First-principles data

r2SCAN+DMFT at 600 K with a fixed double counting gives NiCu2N (space group P4/mmm) (double counting: fixed, kelvin: 600) a magnetic-ion contribution to the states at the poorer edge of the DMFT gap (0 if there is no gap or a wide band sets it) of 0.00 %.
r2SCAN+DMFT at 1000 K with a fixed double counting gives CsSc4FeOsTe2 (space group P4/mmm) (double counting: fixed, kelvin: 1000) a magnetic-ion contribution to the states at the poorer edge of the DMFT gap (0 if there is no gap or a wide band sets it) of 0.00 %.
r2SCAN+DMFT at 600 K with a fixed double counting predicts that CoNi2H (space group P-3m1) (double counting: fixed, kelvin: 600) has a magnetic-ion contribution to the states at the poorer edge of the DMFT gap (0 if there is no gap or a wide band sets it) of 0.00 %.
r2SCAN+DMFT at 600 K predicts that BaVO3 (space group Pm-3m) (double counting: following, kelvin: 600) has a magnetic-ion contribution to the states at the poorer edge of the DMFT gap (0 if there is no gap or a wide band sets it) of 0.00 %.
PBEsol+DMFT at 600 K with a fixed double counting predicts that Ca2Ni9B (space group P6/mmm) (double counting: fixed, kelvin: 600) has a magnetic-ion contribution to the states at the poorer edge of the DMFT gap (0 if there is no gap or a wide band sets it) of 0.00 %.
r2SCAN+DMFT at 600 K with a fixed double counting gives Fe2Co4NiAl3 (space group R-3m) (double counting: fixed, kelvin: 600) a magnetic-ion contribution to the states at the poorer edge of the DMFT gap (0 if there is no gap or a wide band sets it) of 0.00 %.
r2SCAN+DMFT at 600 K with no U on the anions predicts that CuHfF7 (space group P21) (double counting: following, kelvin: 600) has a magnetic-ion contribution to the states at the poorer edge of the DMFT gap (0 if there is no gap or a wide band sets it) of 24 %.
r2SCAN+DMFT at 600 K predicts that NaAcCrTcO6 (space group Cm) (double counting: following, kelvin: 600) has a magnetic-ion contribution to the states at the poorer edge of the DMFT gap (0 if there is no gap or a wide band sets it) of 0.00 %.
r2SCAN+DMFT at 600 K with a fixed double counting predicts that Co11Ga (space group P-3m1) (double counting: fixed, kelvin: 600) has a magnetic-ion contribution to the states at the poorer edge of the DMFT gap (0 if there is no gap or a wide band sets it) of 0.00 %.
r2SCAN+DMFT at 600 K with U = 8 eV predicts that RuReSiO8 (space group C2221) (u: 8.0, double counting: following, kelvin: 600) has a magnetic-ion contribution to the states at the poorer edge of the DMFT gap (0 if there is no gap or a wide band sets it) of 0.00 %.
r2SCAN+DMFT at 1200 K with a fixed double counting gives TiV2Tc2 (space group R-3m) (double counting: fixed, kelvin: 1200) a magnetic-ion contribution to the states at the poorer edge of the DMFT gap (0 if there is no gap or a wide band sets it) of 0.00 %.
r2SCAN+DMFT at 600 K with U = 13 eV gives Sr2NiNbO6 (space group I4/m) (u: 13.0, double counting: following, kelvin: 600) a magnetic-ion contribution to the states at the poorer edge of the DMFT gap (0 if there is no gap or a wide band sets it) of 0.00 %.